Simulation summary

gaseous [Mg(vinyl)2]2 by PBE0-D3(BJ) => shortest Mg–C bond distance between the central atom and a ligand 2.072 Å, d_max(Mg-C), center to ligand 2.312 Å, intrinsic atomic orbital (IAO) charge of the central Mg atom 1.46 e, q_Bader(Mg), central atom 1.63 e, d(M···M), M = central atom 2.883 Å